Formula, Space group, Case, Functional, Remark, Result
CoPd5, Cmmm, -, v2-sregTM, -, magnetic moment 0.6 μB/atom
SnCl3, C2/m, at 2 GPa, LAK, "doubtful: the cells may differ in a second way, such as a distortion that only some of them made, so their differences needn't come from the stated change", computed band-gap energy 3.1 eV
AlLaNi2As2, P-3m1, -, GGA-PBEsol, -, lowest zone-center optical phonon frequency (negative if imaginary) 69.50 cm-1
Ca2MgTe2S, Immm, -, SevenNet-0 (machine-learned potential), -, volume 28 Å^3/atom